crystal, system, theory, remark, result
"interfacial Cl in the Rh(111)/SiO2(0001) coincidence interface (crystalline SiO2, α-quartz structure, O-terminated)", "one impurity atom per 0.81 nm², near-coincidence match of 13:4 surface cells, in-plane rotation 13.9°, misfit accommodated by straining SiO2 -1.5% and -1.5%", RPBE, "not checked against measurements; an idealized interface, with no sites tried inside the SiO2; a lower, rearranged form isn't counted", segregation energy at the preferred site with respect to the substitutional position in bulk Rh (negative = exothermic) -2.82 eV
Cl at the Rh(111)/TaN(0001) coincidence interface with Ta-terminated WC-type TaN, "solute replacing Rh, d = 3.3 Å from the interface plane, solute density 1/1.00 nm⁻², coincidence cell 16:13, twist 13.9°, ε(TaN) = 1.5%, 1.5%", r2SCAN meta-GGA, "not checked against measurements; an idealized interface, with no sites tried inside the TaN", segregation energy relative to a substitutional site in bulk Rh (negative = favorable segregation) -0.60 eV
Ni at the Σ5 (210)[001] symmetric tilt grain boundary in fcc Rh, one solute atom per 0.81 nm², GGA-PBEsol, the same calculation in r2SCAN missed its lab check, segregation energy at the preferred site with respect to the substitutional position in bulk Rh (negative = exothermic) -0.25 eV
Co at the Rh/TiN coincidence phase boundary with (111) planes facing each other and Ti-terminated TiN, "solute replacing Rh, d = 1.2 Å from the interface plane, solute density 1/1.00 nm⁻², coincidence cell 16:13, twist 13.9°, ε(TiN) = -0.4%, -0.4%", r2SCAN meta-GGA, "not checked against measurements; an idealized interface, with no sites tried inside the TiN", segregation energy relative to a substitutional site in bulk Rh (negative = favorable segregation) 0.14 eV
F-doped Rh(111)/bilayer graphene coincidence interface, "substituting for Rh 0.7 Å from the interface plane, one solute atom per 0.81 nm², matched at 13:16 surface cells, rotated by 13.9°, graphene strained by -1.6% and -1.6%", r2SCAN+rVV10, "not checked against measurements; an idealized interface, with no sites tried inside the graphene; the solute relaxes over 1 Å off that site", segregation energy relative to a substitutional site in bulk Rh (negative = favorable segregation) -2.47 eV